Computed values

When WPt2Cu (space group P4/mmm) is calculated with GGA-PBEsol, the elastic constant C13 is 204.7 GPa, the elastic constant C33 is 334.2 GPa, the elastic constant C44 is 146.0 GPa, the Poisson's ratio (Hill average) is 0.298, the longitudinal speed of sound in a polycrystal is 4.733 km/s and the transverse speed of sound in a polycrystal is 2.538 km/s.
When Ca4 Mg1 Te5 (space group R3̄m) is calculated with GGA-PBEsol, the elastic constant C13 is 28.84 GPa, the elastic constant C33 is 69.97 GPa, the elastic constant C44 is 31.44 GPa, the Poisson's ratio (Hill average) is 0.249, the longitudinal speed of sound in a polycrystal is 4.091 km/s and the transverse speed of sound in a polycrystal is 2.365 km/s.